Simulation summary

monoclinic Ag2NCl3 (C2/m) | r²SCAN+rVV10 shifted to the HSE06 gap | static refractive index n(0) 4.09 | clamped-ion dielectric permittivity ε(∞) 16.7 | birefringence Δn at long wavelengths 3.528 | Δn at 589 nm 1.701 | E_onset (direct absorption, α = 1/μm) 0.57 eV | calculated absorption edge offset above Eg 0.13 eV
triclinic C9H20ClO3PV (P-1) | r²SCAN+rVV10 shifted to the HSE06 gap | static refractive index n(0) 1.63 | clamped-ion dielectric permittivity ε(∞) 2.67 | refractive index n (λ = 589 nm) 1.65 | birefringence Δn at long wavelengths 0.046 | Δn at 589 nm 0.049 | Abbe number Vd 58
Ga2Al2GeO8 (C2/m) | r²SCAN shifted to the HSE06 gap | static refractive index n(0) 1.77 | clamped-ion dielectric permittivity ε(∞) 3.12 | refractive index n (λ = 589 nm) 1.79 | birefringence Δn at long wavelengths 0.025 | Δn at 589 nm 0.023 | Abbe number Vd 58
orthorhombic Ca2HfS4 (Cmmm) | r²SCAN shifted to the HSE06 gap | static refractive index n(0) 2.27 | clamped-ion dielectric permittivity ε(∞) 5.17 | refractive index n (λ = 589 nm) 2.41 | birefringence Δn at long wavelengths 0.159 | Δn at 589 nm 0.228 | E_onset (direct absorption, α = 1/μm) 2.80 eV
triclinic Li2HP3O9 (P1) | r²SCAN shifted to the HSE06 gap | static refractive index n(0) 1.59 | clamped-ion dielectric permittivity ε(∞) 2.54 | refractive index n (λ = 589 nm) 1.60 | birefringence Δn at long wavelengths 0.025 | Δn at 589 nm 0.025 | Abbe number Vd 87
orthorhombic Na2Cu(OH)4 (Pna2_1) | r²SCAN shifted to the HSE06 gap | static refractive index n(0) 1.63 | clamped-ion dielectric permittivity ε(∞) 2.65 | refractive index n (λ = 589 nm) 1.66 | birefringence Δn at long wavelengths 0.003 | Δn at 589 nm 0.008 | Abbe number Vd 29
C14H10ClN3O4 (P-1) | r²SCAN+rVV10 shifted to the HSE06 gap | static refractive index n(0) 1.88 | clamped-ion dielectric permittivity ε(∞) 3.52 | refractive index n (λ = 589 nm) 1.99 | birefringence Δn at long wavelengths 0.593 | Δn at 589 nm 0.777 | E_onset (direct absorption, α = 1/μm) 2.30 eV
monoclinic CH8N3O3P (P2_1) | r²SCAN+rVV10 shifted to the HSE06 gap | static refractive index n(0) 1.57 | clamped-ion dielectric permittivity ε(∞) 2.47 | refractive index n (λ = 589 nm) 1.59 | birefringence Δn at long wavelengths 0.102 | Δn at 589 nm 0.107 | Abbe number Vd 58
rhombohedral Na5HF4 (R-3m) | r²SCAN shifted to the HSE06 gap | static refractive index n(0) 1.40 | clamped-ion dielectric permittivity ε(∞) 1.96 | refractive index n (λ = 589 nm) 1.41 | birefringence Δn at long wavelengths 0.013 | Δn at 589 nm 0.016 | Abbe number Vd 45
RbK2TlI4 (P2/m) | r²SCAN+rVV10 shifted to the HSE06 gap | static refractive index n(0) 1.86 | clamped-ion dielectric permittivity ε(∞) 3.48 | refractive index n (λ = 589 nm) 1.93 | birefringence Δn at long wavelengths 0.010 | Δn at 589 nm 0.012 | Abbe number Vd 19
triclinic C10H9BrN2O3 (P-1) | r²SCAN+rVV10 shifted to the HSE06 gap | static refractive index n(0) 1.93 | clamped-ion dielectric permittivity ε(∞) 3.74 | refractive index n (λ = 589 nm) 2.11 | birefringence Δn at long wavelengths 0.811 | Δn at 589 nm 1.148 | E_onset (direct absorption, α = 1/μm) 2.88 eV
MoBr2Cl2 (C2/m) | r²SCAN+U+rVV10 shifted to the HSE06 gap | static refractive index n(0) 2.36 | clamped-ion dielectric permittivity ε(∞) 5.56 | refractive index n (λ = 589 nm) 3.23 | birefringence Δn at long wavelengths 0.375 | Δn at 589 nm 1.635 | E_onset (direct absorption, α = 1/μm) 1.42 eV
Li2CeSnCl8 (P-1) | r²SCAN+rVV10 shifted to the HSE06 gap | static refractive index n(0) 2.05 | clamped-ion dielectric permittivity ε(∞) 4.22 | birefringence Δn at long wavelengths 0.449 | Δn at 589 nm 1.713 | E_onset (direct absorption, α = 1/μm) 1.55 eV | calculated absorption edge offset above Eg 0.24 eV
AlNbO4 (I41md) | r²SCAN shifted to the HSE06 gap | static refractive index n(0) 2.15 | clamped-ion dielectric permittivity ε(∞) 4.61 | refractive index n (λ = 589 nm) 2.21 | birefringence Δn at long wavelengths 0.081 | Δn at 589 nm 0.080 | Abbe number Vd 25
39H-SiC (P3m1) | r²SCAN shifted to the HSE06 gap | static refractive index n(0) 2.50 | clamped-ion dielectric permittivity ε(∞) 6.24 | refractive index n (λ = 589 nm) 2.57 | birefringence Δn at long wavelengths 0.037 | Δn at 589 nm 0.045 | Abbe number Vd 31 [lab value: SiC (moissanite, P63mc): refractive index 2.67; SiC (phase not stated): electronic permittivity 6.7 (table mostly at 300 K), size of the birefringence 0.043 (visible)]
rhombohedral Cs2RbAu3Bi2 (R-3m) | r²SCAN+rVV10 shifted to the HSE06 gap | static refractive index n(0) 3.04 | clamped-ion dielectric permittivity ε(∞) 9.24 | refractive index n (λ = 589 nm) 4.37 | birefringence Δn at long wavelengths 0.167 | Δn at 589 nm 0.153 | E_onset (direct absorption, α = 1/μm) 1.89 eV
triclinic C2H5KN3O3PS2 (P-1) | r²SCAN+rVV10 shifted to the HSE06 gap | static refractive index n(0) 1.76 | clamped-ion dielectric permittivity ε(∞) 3.11 | refractive index n (λ = 589 nm) 1.80 | birefringence Δn at long wavelengths 0.111 | Δn at 589 nm 0.115 | Abbe number Vd 32
tetragonal Ag3Ni2F7 (I4/mmm) | r²SCAN+U shifted to the HSE06 gap | static refractive index n(0) 1.68 | clamped-ion dielectric permittivity ε(∞) 2.84 | refractive index n (λ = 589 nm) 1.71 | birefringence Δn at long wavelengths 0.003 | Δn at 589 nm 0.003 | Abbe number Vd 41
Ca3MoN4 (Pmn21) | r²SCAN shifted to the HSE06 gap | static refractive index n(0) 2.30 | clamped-ion dielectric permittivity ε(∞) 5.28 | refractive index n (λ = 589 nm) 2.41 | birefringence Δn at long wavelengths 0.042 | Δn at 589 nm 0.053 | Abbe number Vd 15
orthorhombic Pr6N3S4Br (Pnma) | r²SCAN shifted to the HSE06 gap | static refractive index n(0) 2.49 | clamped-ion dielectric permittivity ε(∞) 6.18 | refractive index n (λ = 589 nm) 2.66 | birefringence Δn at long wavelengths 0.043 | Δn at 589 nm 0.062 | E_onset (direct absorption, α = 1/μm) 2.50 eV
monoclinic C12H15Cl3NO5P (P2_1) | r²SCAN+rVV10 shifted to the HSE06 gap | static refractive index n(0) 1.68 | clamped-ion dielectric permittivity ε(∞) 2.81 | refractive index n (λ = 589 nm) 1.70 | birefringence Δn at long wavelengths 0.063 | Δn at 589 nm 0.069 | Abbe number Vd 49
monoclinic Y2NiB4O10 (P2_1/c) | r²SCAN+U shifted to the HSE06 gap | static refractive index n(0) 1.82 | clamped-ion dielectric permittivity ε(∞) 3.31 | refractive index n (λ = 589 nm) 1.84 | birefringence Δn at long wavelengths 0.035 | Δn at 589 nm 0.037 | Abbe number Vd 68
monoclinic MgSb2F12 (C2) | r²SCAN+rVV10 shifted to the HSE06 gap | static refractive index n(0) 1.46 | clamped-ion dielectric permittivity ε(∞) 2.15 | refractive index n (λ = 589 nm) 1.47 | birefringence Δn at long wavelengths 0.007 | Δn at 589 nm 0.007 | Abbe number Vd 82
Rb4OICl (Cmcm) | r²SCAN+rVV10 shifted to the HSE06 gap | static refractive index n(0) 1.64 | clamped-ion dielectric permittivity ε(∞) 2.69 | refractive index n (λ = 589 nm) 1.68 | birefringence Δn at long wavelengths 0.033 | Δn at 589 nm 0.056 | E_onset (direct absorption, α = 1/μm) 2.52 eV
monoclinic C14H8ClCrHgNO3 (P2_1) | r²SCAN+rVV10 shifted to the HSE06 gap | static refractive index n(0) 1.96 | clamped-ion dielectric permittivity ε(∞) 3.83 | refractive index n (λ = 589 nm) 2.04 | birefringence Δn at long wavelengths 0.076 | Δn at 589 nm 0.064 | Abbe number Vd 14
triclinic C4H18Cl2CuN10O2 (P-1) | r²SCAN+rVV10 shifted to the HSE06 gap | static refractive index n(0) 1.64 | clamped-ion dielectric permittivity ε(∞) 2.68 | refractive index n (λ = 589 nm) 1.66 | birefringence Δn at long wavelengths 0.224 | Δn at 589 nm 0.237 | Abbe number Vd 54
orthorhombic Na3AlBi2 (Ibam) | r²SCAN shifted to the HSE06 gap + SOC | static refractive index n(0) 3.81 | clamped-ion dielectric permittivity ε(∞) 14.5 | refractive index n (λ = 589 nm) 3.63 | birefringence Δn at long wavelengths 0.590 | Δn at 589 nm 0.708 | E_onset (direct absorption, α = 1/μm) 0.57 eV
monoclinic Ca5Ge2N6 (C2/c) | r²SCAN shifted to the HSE06 gap | static refractive index n(0) 2.22 | clamped-ion dielectric permittivity ε(∞) 4.92 | refractive index n (λ = 589 nm) 2.31 | birefringence Δn at long wavelengths 0.038 | Δn at 589 nm 0.051 | Abbe number Vd 17
monoclinic AgIBr4 (C2/c) | r²SCAN+rVV10 shifted to the HSE06 gap | static refractive index n(0) 2.46 | clamped-ion dielectric permittivity ε(∞) 6.06 | refractive index n (λ = 589 nm) 2.84 | birefringence Δn at long wavelengths 0.907 | Δn at 589 nm 1.323 | E_onset (direct absorption, α = 1/μm) 2.47 eV
rhombohedral CsPaSb2 (R-3m) | r²SCAN+rVV10 shifted to the HSE06 gap | static refractive index n(0) 3.28 | clamped-ion dielectric permittivity ε(∞) 10.8 | refractive index n (λ = 589 nm) 3.47 | birefringence Δn at long wavelengths 0.754 | Δn at 589 nm 0.113 | E_onset (direct absorption, α = 1/μm) 1.57 eV
triclinic PoS (P1) | r²SCAN+rVV10 shifted to the HSE06 gap | static refractive index n(0) 4.15 | clamped-ion dielectric permittivity ε(∞) 17.2 | refractive index n (λ = 589 nm) 5.65 | birefringence Δn at long wavelengths 0.883 | Δn at 589 nm 1.668 | E_onset (direct absorption, α = 1/μm) 1.55 eV
C16H8O10V2 (I4122) | r²SCAN+rVV10 shifted to the HSE06 gap | static refractive index n(0) 1.49 | clamped-ion dielectric permittivity ε(∞) 2.21 | refractive index n (λ = 589 nm) 1.52 | birefringence Δn at long wavelengths 0.125 | Δn at 589 nm 0.137 | Abbe number Vd 22